Calculated properties

At the PET-OMat-S (machine-learned potential) level, Sn2GeSi5 (space group Cmm2) shows an isotropic shear modulus μ (Hill approximation) of 40.99 GPa, a Young's modulus (Voigt–Reuss–Hill average) of 101.8 GPa, a νH of 0.241, a hardness (Vickers, empirical estimate) of 6.189 GPa, a longitudinal sound velocity vl (polycrystalline) of 5.581 km s⁻¹ and a transverse sound velocity vt of the polycrystalline aggregate of 3.260 km s⁻¹.

According to PBEsol, YSc2InN4 (space group R-3m) has an isotropic shear modulus μ (Hill approximation) of 120.0 GPa, a Young's modulus (Voigt–Reuss–Hill average) of 297.8 GPa, a single-crystal elastic constant C11 of 370.9 GPa, a single-crystal elastic constant C12 of 109.0 GPa and a single-crystal elastic constant C13 of 98.68 GPa.

According to r²SCAN, cubic CeB₆ (space group Pm3̄m, No. 221) has an isotropic shear modulus μ (Hill approximation) of 130.4 GPa, a Young's modulus (Voigt–Reuss–Hill average) of 314.2 GPa, a single-crystal elastic constant C11 of 504.1 GPa, a single-crystal elastic constant C12 of 13.94 GPa, a single-crystal elastic constant C44 of 83.08 GPa and a largest local magnetic moment (spin contribution) of 0.748 μ_B. As measured, it has a C11 of 473 GPa (single crystal, 200 K, ultrasonic), a C12 of 19 GPa (CsCl-type), a C44 of 81 GPa (single crystal, 200 K, ultrasonic) and an ordered moment of 0.7 μB (CaB6 type, for Ce, 1.3 K).

At the SevenNet-l3i5 (machine-learned potential) level, rhombohedral GaB₃P₂Sb₂ (space group R3m, No. 160) shows an isotropic shear modulus μ (Hill approximation) of 53.34 GPa, a Young's modulus (Voigt–Reuss–Hill average) of 135.3 GPa, a single-crystal elastic constant C11 of 174.0 GPa, a single-crystal elastic constant C12 of 69.70 GPa, a single-crystal elastic constant C13 of 45.64 GPa and a single-crystal elastic constant C33 of 205.3 GPa.

At the PBEsol level, cubic KYSn₂O₆ (space group Fm3̄m, No. 225) shows an isotropic shear modulus μ (Hill approximation) of 91.75 GPa, a Young's modulus (Voigt–Reuss–Hill average) of 232.9 GPa, an energy per atom referenced to the Amm2 structure of 172.5 meV atom⁻¹, a νH of 0.269 and a longitudinal sound velocity vl (polycrystalline) of 7.008 km s⁻¹.

At the PET-OMat-S+D3(BJ) (machine-learned potential) level, tetragonal Zn₄SSeTe₂ (space group P4̄2m, No. 111) shows an isotropic shear modulus μ (Hill approximation) of 24.52 GPa, a Young's modulus (Voigt–Reuss–Hill average) of 64.18 GPa, a single-crystal elastic constant C11 of 76.17 GPa, a single-crystal elastic constant C12 of 47.46 GPa, a single-crystal elastic constant C13 of 45.29 GPa and a single-crystal elastic constant C33 of 75.57 GPa.

At the MACE-MPA-0 (machine-learned potential) level, In3PAsSb (space group P3m1) shows an isotropic shear modulus μ (Hill approximation) of 18.84 GPa, a Young's modulus (Voigt–Reuss–Hill average) of 50.13 GPa, a single-crystal elastic constant C11 of 80.51 GPa, a single-crystal elastic constant C12 of 36.32 GPa, a single-crystal elastic constant C13 of 31.36 GPa and a single-crystal elastic constant C33 of 84.80 GPa.

At the GFN1-xTB (tight binding) level, open-framework Si (Si24) (space group Cmcm, No. 63) shows an isotropic shear modulus μ (Hill approximation) of 33.36 GPa, a Young's modulus (Voigt–Reuss–Hill average) of 86.64 GPa, a total energy with respect to the diamond structure of 126.3 meV atom⁻¹, a νH of 0.299 and a hardness (Vickers, empirical estimate) of 5.037 GPa. Experimentally, Si (Fd-3m) has a shear modulus of 64.1 GPa, a Poisson's ratio of 0.279 and a Vickers hardness of 11.7 GPa (175 g load). Experimentally, Si (diamond, Fd-3m) has a Young's modulus of 169 GPa (298 K, in the (111) plane).